DFT results

We ran r²SCAN shifted to the HSE06 gap on K3IF8 (space group I4/mmm) and found that its long-wavelength refractive index is 1.61, its clamped-ion dielectric permittivity ε(∞) is 2.60, its real part of the complex refractive index at 589 nm is 1.64, its birefringence in the long-wavelength limit is 0.001, its optical birefringence at 589 nm is 0.001 and its Vd is 27.
We ran r²SCAN shifted to the HSE06 gap on Na1 O5 P1 Ti1 (space group Pna21, orthorhombic) and found that its long-wavelength refractive index is 1.77, its clamped-ion dielectric permittivity ε(∞) is 3.12, its real part of the complex refractive index at 589 nm is 1.80, its birefringence in the long-wavelength limit is 0.064, its optical birefringence at 589 nm is 0.074 and its Vd is 28.
When Er2 K3 La1 Se6 (space group C2/m, monoclinic) is calculated with r²SCAN+rVV10 shifted to the HSE06 gap, the long-wavelength refractive index is 2.26, the clamped-ion dielectric permittivity ε(∞) is 5.13, the real part of the complex refractive index at 589 nm is 2.40, the birefringence in the long-wavelength limit is 0.124, the optical birefringence at 589 nm is 0.168 and the Vd is 12.
When Al4 Mg1 S7 (space group Pmn21, orthorhombic) is calculated with r²SCAN shifted to the HSE06 gap, the long-wavelength refractive index is 2.07, the clamped-ion dielectric permittivity ε(∞) is 4.29, the real part of the complex refractive index at 589 nm is 2.14, the birefringence in the long-wavelength limit is 0.050, the optical birefringence at 589 nm is 0.059 and the Vd is 23.
We ran r²SCAN shifted to the HSE06 gap on Al1 Ba1 F6 Rb1 (space group P-31c, trigonal) and found that its long-wavelength refractive index is 1.45, its clamped-ion dielectric permittivity ε(∞) is 2.11, its real part of the complex refractive index at 589 nm is 1.46, its birefringence in the long-wavelength limit is 0.013, its optical birefringence at 589 nm is 0.013 and its Vd is 110.
We ran r²SCAN+rVV10 shifted to the HSE06 gap on Au2 F8 Mg1 (space group C2/m, monoclinic) and found that its long-wavelength refractive index is 1.68, its clamped-ion dielectric permittivity ε(∞) is 2.82, its real part of the complex refractive index at 589 nm is 1.71, its birefringence in the long-wavelength limit is 0.265, its optical birefringence at 589 nm is 0.289 and its Vd is 34.
We ran r²SCAN+rVV10 shifted to the HSE06 gap on C7H7N3OS (space group P-1, triclinic) and found that its long-wavelength refractive index is 1.85, its clamped-ion dielectric permittivity ε(∞) is 3.41, its real part of the complex refractive index at 589 nm is 1.91, its birefringence in the long-wavelength limit is 0.498, its optical birefringence at 589 nm is 0.570 and its Vd is 17.
When C8H10Cl2O4Pb2 (space group P21/c) is calculated with r²SCAN shifted to the HSE06 gap+SOC, the long-wavelength refractive index is 1.89, the clamped-ion dielectric permittivity ε(∞) is 3.56, the real part of the complex refractive index at 589 nm is 1.93, the birefringence in the long-wavelength limit is 0.083, the optical birefringence at 589 nm is 0.091 and the Vd is 27.
When O4 Pt1 Ti1 (space group I41md, tetragonal) is calculated with r²SCAN shifted to the HSE06 gap, the long-wavelength refractive index is 2.64, the clamped-ion dielectric permittivity ε(∞) is 6.97, the real part of the complex refractive index at 589 nm is 2.82, the birefringence in the long-wavelength limit is 0.185, the optical birefringence at 589 nm is 0.212 and the direct-transition absorption onset at α = 1 × 10⁴ cm⁻¹ is 2.85 eV.
We ran r²SCAN+U shifted to the HSE06 gap on LiMnBO3 (space group P-6) and found that its long-wavelength refractive index is 1.71, its clamped-ion dielectric permittivity ε(∞) is 2.93, its real part of the complex refractive index at 589 nm is 1.73, its birefringence in the long-wavelength limit is 0.038, its optical birefringence at 589 nm is 0.040 and its Vd is 50.
When CH2N5Rb (space group Pnma, orthorhombic) is calculated with r²SCAN+rVV10 shifted to the HSE06 gap, the long-wavelength refractive index is 1.67, the clamped-ion dielectric permittivity ε(∞) is 2.80, the real part of the complex refractive index at 589 nm is 1.70, the birefringence in the long-wavelength limit is 0.263, the optical birefringence at 589 nm is 0.280 and the Vd is 42.
We ran r²SCAN shifted to the HSE06 gap on Ac3 O10 Re2 (space group C2/m, monoclinic) and found that its long-wavelength refractive index is 2.51, its clamped-ion dielectric permittivity ε(∞) is 6.30, its real part of the complex refractive index at 589 nm is 2.17, its birefringence in the long-wavelength limit is 0.455, its optical birefringence at 589 nm is 0.256 and its direct-transition absorption onset at α = 1 × 10⁴ cm⁻¹ is 1.40 eV.